Computed values

The point defect P_Al in w-aluminium nitride (neutral, 1e20 defects/cm³, averaged over directions) was studied in HSE06 (partly with r²SCAN force constants) + T-matrix and Boltzmann transport (remark: the same calculation in r2SCAN missed its lab check), where its lattice thermal conductivity at 300 K (free paths limited by boundaries to 20 nm) equals 27.4 W/(m K), its lattice thermal conductivity at 300 K (free paths limited by boundaries to 100 nm) equals 54.7 W/(m K) and its lattice thermal conductivity at 300 K (free paths limited by boundaries to 1000 nm) equals 87.0 W/(m K).

The point defect Au_In in bixbyite diindium trioxide (Ia-3, No. 206) (S6-symmetric In site, charge +2, no free-carrier scattering, 1e20 defects/cm³) was studied in HSE06 (partly with r²SCAN force constants) + T-matrix and Boltzmann transport (remark: the same calculation in r2SCAN missed its lab check on dopants that give free carriers), where its lattice thermal conductivity at 300 K (with only the defect's mass change) equals 11.8 W/(m K).